Calculated properties

At the PBE+D3(BJ) level, a 2D form of tin disulfide (SnS₂) (double layer, interlayer rotation 180°, S at the Sn top site) shows a binding energy per unit area between the two layers of 0.300 J m-2.